Computed values

Formula  Space group  Case  Method  Remark  Result
trigonal MgYAg  P31m  Sr-on-Y substitution (Sr(Y)), 1 in 9  DFT-r2SCAN  -  substitution energy 0.5 eV
cubic ordered Na0.5Li1.5S  Fd-3m  -  PBE0  -  calculated widest gap near the Fermi level 5.110 eV; calculated gap between filled and empty levels 5.110 eV
Hf2ZrS6  -  neutral S vacancy (next to 2 Hf and 1 Zr) in a sheet, 27-atom cell  DFT (LDA)  -  calculated widest gap near the Fermi level 1.433 eV; calculated gap between filled and empty levels 0.000 eV
trigonal GeIn3SbSe7  P3m1  neutral vacant Se site (Va(Se)) (site 4 of 7), 36-atom cell, from the pure elements  rVV10  -  formation energy 1.7 eV
triclinic CsCrAsPTe7  P1  -  DFT (LDA)  doubtful: the gap is so narrow that the bands may be crossed or inverted  calculated band gap 0.1 eV
tetragonal NbCrN  P4/nmm  (100)-oriented surface, 7.5 Å film  DFT (LDA)  doubtful: the cells may be in different spin or electronic states, so their differences needn't come from the stated change  density of states within about 0.2 eV of the Fermi level 0.701 states/eV per atom
monoclinic hafnium germanate (HfGeO4)  C2/c  Sb-on-Hf substitution (Sb(Hf)), 1 in 4  DFT-r2SCAN  doubtful: it includes the strain energy of another functional's geometry  substitution energy 8.8 eV
monoclinic HfSn2S4Se2  Cm  -  PBE+D3(BJ)  -  lattice constant a 13.58 Å; lattice constant b 3.691 Å; lattice constant c 8.658 Å; density 5.523 g/cm³; mean distance to the nearest neighbour 2.594 Å; β of the conventional cell 103.5 °